{"compound": "clean cubic TaN(100) in a distorted geometry", "system": "surface Ta atom (bonded to 5 N, and to C of the adsorbate; 0.6 Å below the adsorbate-free surface's top heavy atom) beside intact adsorbed pyridine, adsorbed at a surface density of 0.65 × 10¹⁴ per cm²", "method": "PBEsol ΔSCF on r2SCAN+rVV10 geometries", "remark": "its lab check passed, but had no case like this; the thin slab distorts; the surface is metastable, as it has a lower form; the slab is probably too thin, so it may be 0.4 eV off; its calibration, in a metal, may not carry over", "tantalum 4f7/2 electron binding energy below the Fermi level after calibration against a single experimental peak [eV]": 23.68}
{"compound": "clean Cu(111) surface", "system": "Ru atom (bonded to 7 C) of intact adsorbed tricarbonyl(1,3-cyclohexadiene)ruthenium, adsorbed at a surface density of 1.14 × 10¹⁴ per cm²", "method": "r2SCAN ΔSCF on r2SCAN+rVV10 geometries", "remark": "its lab check passed, but had no case like this; its calibration, in a metal, may not carry over; at best metastable, as a reacted form is lower; less sure for a transition metal in a compound", "ruthenium 3d5/2 electron binding energy below the Fermi level after calibration against a single experimental peak [eV]": 281.07}
{"compound": "IrO(MeCp) adsorbed on Ir(211)", "method": "rev-vdW-DF2", "Bader net charge Q_ads [e]": -0.33, "Δφ on adsorption at 1.09 nm² per adsorbate [eV]": -1.06, "highest adsorbate normal-mode frequency (harmonic approximation) [cm^-1]": 3112}
{"compound": "an isolated pair of neutral S and W atoms", "system": "lowest electronic state found, relative to the separate atoms", "method": "scalar-relativistic CCSD(T)", "remark": "not checked against measurements; lacks spin-orbit coupling, which matters here; less sure, as one determinant describes the pair poorly", "pair potential V(r) at r = 1.8 Å [eV]": -3.133, "pair potential V(r) at r = 2 Å [eV]": -4.723}
{"compound": "gaseous As(NMe2)3", "system": "name: tris(dimethylamino)arsine", "method": "ωB97X-D3(BJ)", "stockholder (Hirshfeld) charge on As [e]": 0.33, "Hirshfeld charge on each NMe2 ligand [e]": -0.11}
{"compound": "reaction cyclo[CH2CH2CH2CH2CH2]* → cyclo[CH2CH2CH2CH2CH]* + H* on Si-terminated ZrSi2(021) (axes c < a < b)", "method": "harmonic transition-state theory on RPBE//rev-vdW-DF2", "remark": "the barrier may be too low, as DFT didn't follow the whole path; the reactant is unbound in this method, so this means little", "log10(k_f/s⁻¹) at 200 °C": -2.5, "log10(k_f/s⁻¹) at 300 °C": -0.1, "log10(k_f/s⁻¹) at 400 °C": 1.6}
{"compound": "perovskite BaZrO3 with 6 Ca for Ba in 8 formula units", "system": "one quasi-random cell, stress-free, space group P42mc, pseudocubic axes a ≤ b ≤ c", "method": "LDA", "remark": "not checked against measurements; the perovskite cell's tilts and polarity may come from its cation order; the cell is polar, so this may be a frozen ferroelectric's response; includes local shifts around the defects", "ionic polarization calculated from formal charges [μC/cm²]": 17.3}
{"compound": "O-deficient site (V_O) with added N close to the a-HfO2/a-InGaZn4O7 interface", "system": "at a depth of 1.8 Å in amorphous InGaZn4O7 from interface 1", "method": "HSE06", "remark": "one site in one model", "net spin magnetic moment in charge state -1 [Bohr magnetons]": 0.00, "N–Ga bond length, the shortest bond of the N atom, in charge state -1 [Å]": 1.845, "IAO charge of the N atom, charge state -1 [e]": -1.29}
{"compound": "tetragonal (P42/nmc) HfO2 with Gd on 6.25% of the cation sites and compensating vacancies on 1.56% of the O sites", "system": "clamped to the polar phase's (111) plane at 0% biaxial strain, in its own lowest orientation, one quasi-random Hf30Gd2O63 cell", "method": "r2SCAN+rVV10", "remark": "the tetragonal cell is distorted, and is tetragonal only on average", "effective coordination of Gd atoms": 7.6, "mean bond length at Gd sites [Å]": 2.341, "effective coordination of Hf atoms": 6.6, "mean bond length at Hf sites [Å]": 2.135, "effective coordination of O atoms": 3.4, "mean bond length at O sites [Å]": 2.145}
{"compound": "non-crystalline SiO2 with 4.1 surface OH groups per square nanometer", "system": "reaction BuSH → SBu* + H* (by S-H scission, opening one of the surface's Si-O bonds; BuSH = butanethiol), A = 1.45 nm² per cell", "method": "rev-vdW-DF2//r2SCAN+rVV10", "remark": "r2SCAN+rVV10 missed its lab check on barriers; a lower path may exist; one patch of a glass that a learned potential made; the slab has a lower form", "ΔE‡ (from the adsorbed state) [eV]": 1.49, "transition-state energy relative to the separated reactants [eV]": 0.60}
{"compound": "BCl(OH) + Cl⁺ + 2e⁻ channel in the electron ionization of gas-phase BCl2(OH)", "method": "PBE0-D3(BJ)//ωB97X-D3(BJ)", "remark": "not checked against measurements", "thermochemical threshold E_th(0 K) [eV]": 18.04}
{"compound": "EtNH2 adsorbed on hydroxylated monoclinic ZrO2(-111), with 4.5 bridging OH per nm²", "system": "molecular adsorption, coverage 0.75 nm⁻²", "method": "rev-vdW-DF2//r2SCAN+rVV10", "remark": "not checked against measurements", "adsorption energy (negative if bound) [eV]": -1.22}
{"compound": "amorphous 2:3:1 indium-gallium-zinc oxide", "system": "O atom (bonded to 1 In and 2 Ga; 3.84 Å from the defect) at interstitial H (charge -1; as a hydroxyl; nearest metals Zn at 2.4 Å, In at 2.5 Å, In at 2.5 Å, In at 2.6 Å and In at 2.9 Å)", "method": "LAK on r2SCAN geometries", "remark": "such values missed their lab check; a learned potential made the glass; metals trap two of the electrons, and in HSE06 such forms are almost never as stable as charge +1; includes a lasting rearrangement of the glass; the sign means little, as η is near 1", "¹⁷O quadrupolar coupling constant C_Q [MHz]": 5.17}
{"compound": "amorphous MgSiO3", "system": "reaction Mg-O + HF → Mg-F + H-O of one molecule with one Mg-O bond, mean over 3 typical bonds", "method": "PBE0-D3(BJ) on r2SCAN+rVV10 geometries", "remark": "the same calculation in r2SCAN+rVV10 missed its lab check on reaction energies; a learned potential made the glass; the search is unsure in glasses with a metal; many such bonds gave no path; at some sites the attacked bond doesn't fully break", "overall reaction energy from the free gas molecule and guest-free glass to the product (negative if downhill) [eV]": -0.22}
{"compound": "Al3Sc (scandium trialuminide)", "space_group": "Pm-3m, no. 221", "system": "Ag diffusion via vacancies, occupying the Al lattice site, associated with a missing Al atom", "method": "PBEsol on r2SCAN geometries", "remark": "not checked against measurements; activation energies built on it missed their lab check", "migration barrier in all three dimensions [eV]": 1.09, "highest transition-state energy among the impurity hops, referenced to the ground-state impurity–vacancy complex [eV]": 1.09}
{"compound": "amorphous In-Ga oxide (In:Ga = 1:5)", "system": "H atom (of a hydroxyl; nearest O at 0.992 and 1.61 Å; its O has Ga at 1.97 Å (which has 6 O), In at 2.21 Å (5 O), In at 2.63 Å (5 O)) at interstitial H (charge -1; as a hydroxyl; nearest metals Ga at 2.4 Å, Ga at 2.4 Å, In at 2.5 Å, In at 2.6 Å and Ga at 3.0 Å)", "method": "r2SCAN", "remark": "such values missed their lab check, which had only other elements; a learned potential made the glass; metals trap two of the electrons, and in HSE06 such forms are almost never as stable as charge +1", "²H quadrupole coupling C_Q (eQV_zz/h) [MHz]": 0.204, "asymmetry parameter of the nuclear quadrupole interaction": 0.09}